DFT results

* Pt2PdNi3 in P2/m, on the lattice of Co2PdNi3: DFT (PBEsol) mean nearest-neighbor separation 2.489 Å, mean bond length between the Pt site and its 12 nearest neighbours 2.512 Å
* gold in Fm-3m, +2.4% uniaxial strain along [110], other dimensions held: DFT (r2SCAN) electronic density of states near the Fermi level (within about 0.2 eV) 0.275 states/eV per atom, Fermi velocity averaged over the Fermi surface 14.16 10⁵ m/s
* In4Al2Sb3As3 in P-4m2, -1.2% biaxial strain in the (001) plane: DFT (r2SCAN) (remark: doubtful) k (589 nm) 0.736
* La2Pt3ZnSn4 in P-4m2: DFT (PBEsol) formation energy from the elements -0.84 eV atom⁻¹